First-principles data

[r²SCAN+rVV10] Th4Ge3S (space group I4/mmm): magnetic moment per atom = 0.00 μB/atom
[r²SCAN+rVV10] La₄Te₃S (space group R3̄m): plasma frequency ωp along a = 3.01 eV, ωp,b = 3.01 eV, plasma frequency ωp along c = 2.41 eV, largest plasma energy ħω_p along any direction = 3.01 eV
[r2SCAN meta-GGA] Ho₂Ni₂Cd₃ (space group Cmmm) (remark: 4f moments left out): magnetic moment per atom = 0.00 μB/atom
[r2SCAN meta-GGA] Dy₄ZnS₂ (space group Cmcm) (remark: 4f moments left out; the magnetic order is undecided): magnetic moment per atom = 0.06 μB/atom
[r²SCAN's bands fitted to HSE06's (with spin-orbit coupling)] Pb₂Bi₂O₂S₃ (space group C2/m): SOC-included HSE06 gap of the input bands = 1.31 eV
[r2SCAN meta-GGA] CuInSeS (space group Cc): ρ = 5.27 g/cm3, energy relative to competing phases = 2 meV/atom, cohesive energy (E_coh) = 3.54 eV/atom
[r2SCAN meta-GGA] Fe₂Ni₇ (space group P3̄1m): ρ = 8.91 g/cm3, energy relative to competing phases = 79 meV/atom, cohesive energy (E_coh) = 4.69 eV/atom, N(EF) = 0.78 per eV per atom
[r2SCAN meta-GGA] Mn2FeSn3 (space group Cmmm): volume = 19.4 Å^3/atom
[r2SCAN meta-GGA] Zr₃Ru (space group P4/mmm): shear modulus of elasticity = 59 GPa, modulus of elasticity = 152 GPa
[HSE06 hybrid DFT] TlDyTe₂ (space group R3̄m), temperature: 300: κL along c at 300 K (HSE06, phonon BTE) = 0.62 W/(m K)
[at 0 K, r²SCAN] MgBeTe2 (space group I-42d): maximum clamped Pockels coefficient r^S = 0.67 pm/V, largest clamped electro-optic figure of merit n³r/ε with ε along the field = 1.20 pm/V, maximum clamped electro-optic figure of merit n³r = 9.78 pm/V
[r2SCAN meta-GGA] Sr₃CdIrO₆ (space group R3̄c): attenuation length at a wavelength of 30.4 nm from time-dependent DFT = 14.0 nm, attenuation length at a wavelength of 58.4 nm from time-dependent DFT = 10.2 nm, 30.4 nm reflectivity calculated with time-dependent DFT = 2.14 %, 58.4 nm reflectivity calculated with time-dependent DFT = 4.77 %
[r²SCAN+rVV10] ScInS₃ (space group Fddd): bulk modulus B0 = 56 GPa
[r²SCAN+rVV10] CaPb3Se4 (space group Cmmm), (130) surface: surface energy = 0.51 J m-2
[HSE06 hybrid DFT] ThB₂O₅ (space group C2/c): computed band gap = 6.94 eV
[r²SCAN+rVV10] VMo₂O₆ (space group P4₂/mnm): volume = 10.6 Å^3/atom